Simulation summary

| Formula | System | Functional | Remark | Lower limit of log10 of the uptake rate on O-covered Ru over that on Si3N4 (250 °C) | Lower limit of log10 of the uptake rate on O-covered Ru over that on Si3N4 (400 °C) | Lower limit of log10 of the uptake rate on O-covered Ru over that on Si3N4 (550 °C) | Upper limit of log10 of the uptake rate on O-covered Ru over that on Si3N4 (250 °C) | Upper limit of log10 of the uptake rate on O-covered Ru over that on Si3N4 (400 °C) | Upper limit of log10 of the uptake rate on O-covered Ru over that on Si3N4 (550 °C) |
|---|---|---|---|---|---|---|---|---|---|
| Ru(0001), with a quarter layer of O in hcp hollows (2×2) versus amorphous Si3N4 with 4.3 NH2 and 4.3 NH per nm² | initial uptake of MoF6 with no inhibitor, precursor at 10 Pa | transition-state theory on rev-vdW-DF2//r²SCAN+rVV10 (no better than guessing on published processes) | this method missed its lab check on sticking probabilities; first steps on ideal surfaces, not a film's selectivity; one patch of a glass that a learned potential made; the limits are for a further step that takes 1 s or no time; the slab has a lower form; this approach missed its lab check on selectivity | -0.6 | -2.8 | -4.2 | 2.2 | 2.4 | 2.3 |